Calculated properties

1. Ge2CO2 (I-4m2): DFT (LDA) (remark: doubtful: differences from other cells or methods may come from unequal k-meshes, smearings or other settings) directionally averaged hole effective mass (harmonic mean) 0.631 m_e
2. MgGeO3 (C2/m): DFT-PBEsol directionally averaged hole effective mass (harmonic mean) 2.878 m_e, Hill-averaged shear modulus GH 71.06 GPa, VRH Young's modulus 179.8 GPa, ω_max(Γ) of the simulation cell 825.4 1/cm, Poisson's ratio (Voigt–Reuss–Hill average) 0.265, polycrystalline longitudinal sound velocity 7.086 km s⁻¹ [experiment: MgGeO3 (ilmenite structure, R-3): longitudinal speed of sound 7.97 km/s (polycrystal)]
3. Sc2In2AlN5 (C2/m): DFT-PBE (remark: doubtful) directionally averaged hole effective mass (harmonic mean) 0.732 m_e
4. SnPtS4 (P2/m), sheet, thickness of 3 layers: DFT (LDA) directionally averaged hole effective mass (harmonic mean) 0.815 m_e
5. Bi3SbSeTe5 (Cm): DFT (LDA) (remark: doubtful: the gap is so narrow that the bands may be inverted) directionally averaged hole effective mass (harmonic mean) 0.125 m_e
6. Rb2CdI2Cl2 (I4/mmm): PBE+D3(BJ) (remark: doubtful) directionally averaged hole effective mass (harmonic mean) 1.313 m_e
7. MgZnSe2 (P3m1): DFT-PBE directionally averaged hole effective mass (harmonic mean) 0.345 m_e, Hill-averaged shear modulus GH 19.50 GPa, VRH Young's modulus 51.72 GPa, elastic stiffness constant C11 77.26 GPa, elastic stiffness constant C12 38.30 GPa
8. Rb2Sn2Cl5Br (Cmmm): DFT (LDA) directionally averaged hole effective mass (harmonic mean) 0.050 m_e, ω_max(Γ) of the simulation cell 243.4 1/cm
9. SnBiSbTe4 (R3m): r2SCAN+rVV10 directionally averaged hole effective mass (harmonic mean) 0.133 m_e
10. Sn4Se5S3 (Cm), sheet, 2 layers: r2SCAN+D3(BJ)-ATM directionally averaged hole effective mass (harmonic mean) 0.421 m_e
11. Hf2SnS3Se3 (Cm), sheet, 2 layers: PBE+D3(BJ) directionally averaged hole effective mass (harmonic mean) 0.229 m_e
12. ordered Hf0.75Zr0.25O2 (I-42m): DFT-PBEsol (remark: doubtful) directionally averaged hole effective mass (harmonic mean) 1.276 m_e